crystal & symmetry & theory & remark & result \\
\hline
Ag$_{2}$SbAlTe$_{4}$ & No. 82 & HSE06 & - & calculated band-gap energy 1.19 eV \\
HfPtSSe3 & Pm & LDA & doubtful: it includes the strain energy of another functional's geometry & ΔE$_{f}$ -0.85 eV per atom \\
In$_{6}$TiZrSc$_{4}$ & No. 139 & PBEsol & doubtful: two programs disagree under PBEsol & electronic density of states near the Fermi level (within about 0.4 eV) 0.767 states/eV per atom \\
Hg$_{2}$MgSe$_{3}$ & No. 36 & PBEsol & doubtful: the gap is so narrow that the bands may be inverted & hole conductivity effective mass (directional harmonic mean) 0.091 m_e \\